| compound | case | theory | remark | result |
|---|---|---|---|---|
| HNEt2 adsorbed on bare NiAl(110) | molecularly adsorbed at 1.08 per nm² | r²SCAN+rVV10 | - | substrate deformation energy E_def,sub 0.14 eV; adsorbate distortion energy 0.16 eV; interaction energy (E_int) of the distorted fragments, adsorbate and surface -1.52 eV; non-local dispersion part of the adsorption energy -0.39 eV |
| W(CO)6 on clean α-Al2O3(0001) | molecularly adsorbed at 0.73 per nm² | r²SCAN+rVV10 | - | substrate deformation energy E_def,sub 0.17 eV; adsorbate distortion energy 0.04 eV; interaction energy (E_int) of the distorted fragments, adsorbate and surface -1.53 eV; non-local dispersion part of the adsorption energy -0.43 eV |
| HCl/Re(0001), clean surface | molecularly adsorbed at 0.95 per nm² | r²SCAN+rVV10 | at best metastable, as a reacted form is lower in r2SCAN+rVV10 | substrate deformation energy E_def,sub 0.03 eV; adsorbate distortion energy 0.00 eV; interaction energy (E_int) of the distorted fragments, adsorbate and surface -0.44 eV; non-local dispersion part of the adsorption energy -0.19 eV; ZPE change on adsorption 0.03 eV; highest harmonic vibrational frequency of the adsorbate 2799 cm^-1 |
| HF on the clean Ti-terminated TiN(111) surface | molecularly adsorbed at 1.08 per nm² | r²SCAN+rVV10 | the slab's magnetism is unchecked; the slab's magnetism is probably much exaggerated; at best metastable, as a reacted form is lower in r2SCAN+rVV10 | substrate deformation energy E_def,sub 0.03 eV; adsorbate distortion energy 0.18 eV; interaction energy (E_int) of the distorted fragments, adsorbate and surface -0.77 eV; non-local dispersion part of the adsorption energy -0.09 eV; ZPE change on adsorption -0.02 eV; highest harmonic vibrational frequency of the adsorbate 2416 cm^-1 |